DFT results

At the r2SCAN meta-GGA level, interstitial copper (Cu<sub>i</sub>) diffusion in ZrHfO<sub>4</sub> in Pc (an ordered alloy, path: the lowest for long-range travel along one line, charge +2) (remark: a rival form or path lies close; the supercell may bias an open shell's anisotropy; not checked against measurements) shows a slope of migration energy vs. tensile biaxial strain in the (001) plane of -44 meV/% and a dE_m/dε (uniaxial stress ∥ [100], tensile ε > 0) of -22 meV/%.

According to r2SCAN meta-GGA, interstitial chromium (Cr<sub>i</sub>) diffusion in o-HfO<sub>2</sub> in Pca2<sub>1</sub> (path: the lowest for long-range travel along one line, charge +3) (remark: the supercell may bias an open shell's anisotropy; not checked against measurements) has a slope of migration energy vs. tensile biaxial strain in the (001) plane of 104 meV/% and a dE_m/dε (uniaxial stress ∥ [100], tensile ε > 0) of 81 meV/%.